DFT results

[SevenNet-0 (machine-learned potential)] Cu4In3O8Sc (P2/m, monoclinic), neutral In-site vacancy (V_In) (site 2 of 3), 32-atom cell, from the pure elements: defect formation energy = 5.68 eV
[N12] Cu3LaS3 (R-3, rhombohedral), Se-on-S substitution (Se_S), 1 in 12 (remark: doubtful: it includes the strain energy of another functional's geometry): ΔE_sub = 0.29 eV